Computed values

- rhombohedral Sn3MoS8 (R-3m): DFT (PBE) lattice constant a 7.492 Å, lattice constant c 17.81 Å, density 4.077 g/cm³, mean distance to the nearest neighbour 2.519 Å, shortest distance from Mo to its first shell of neighbours 2.456 Å, longest distance from Mo to its first shell of neighbours 2.456 Å
- Th2ZnN3 (Immm): MACE-MPA-0 (machine-learned potential) shear modulus (Hill average) 73.51 GPa, Young's modulus (Hill average) 188.3 GPa, highest zone-centre vibration of the computed cell 624.7 cm⁻¹, Poisson's ratio (Hill average) 0.281, longitudinal speed of sound in a polycrystal 4.766 km/s, transverse speed of sound in a polycrystal 2.632 km/s
- monoclinic ordered SnS0.25Se0.75 (Pm), +2% axial strain along [001] at fixed cross-section: rev-vdW-DF2 mean distance to the nearest neighbour 2.746 Å, shortest distance from Sn to its first shell of neighbours 2.644 Å, longest distance from Sn to its first shell of neighbours 2.825 Å
- MoSTe, isolated sheet: HSE06@PBE computed smallest direct gap 2.049 eV
- rhombohedral ordered Ge1.5Si1.5N4 (R3), uniaxial strain ∥ [0001]: -0.5%: DFT (PBE) volume 10.6 Å³/atom
- Cs2BaSnBr2Cl4 (I4/mmm): r2SCAN meta-GGA mean electron effective mass 0.56 m_e
- LiTaO3 (R-3c): DFT (PBEsol) lowest optical phonon at the zone centre (negative if imaginary) -159.5 cm⁻¹
- ZnO (R-3m), on the lattice of NiO: AM05 bulk modulus 305 GPa; vs observed: unstrained ZnO (P63mc): bulk modulus 139.4 GPa (adiabatic)
- orthorhombic Ag3InO2 (Cmme): PET-OMat-S (machine-learned potential) (remark: doubtful: it relaxed to a cell whose proportions differ from the given one's by over 8%) volume 19.7 Å³/atom
- W2SeTe3 (P3m1), -1.6% biaxial strain in the (0001) plane: DFT-LDA computed smallest direct gap 1.029 eV
- NbSTe, isolated sheet: DFT (PBE) (remark: doubtful) work function 4.96 eV
- cubic ZnTeO4 (F-43m): revPBE (remark: doubtful: it includes the strain energy of another functional's geometry) formation energy -0.82 eV/atom